According to DD-PBE0 + transition-state theory with r²SCAN prefactors, oxygen vacancy (V_O) in a-InGaZnO₄ (site-averaged) (remark: a learned potential made the glass; not checked against measurements; in r2SCAN it would probably ionise first at most sites; a larger cell would probably lower r2SCAN's barrier at most sites) has a log10 of the vacancy hop rate (s⁻¹), lowest-barrier hop, charge state 0, 100 °C of -9.4, a log10 of the vacancy hop rate (s⁻¹), lowest-barrier hop, charge state 0, 250 °C of -2.8 and a log10 of the vacancy hop rate (s⁻¹), lowest-barrier hop, charge state 0, 400 °C of 0.9.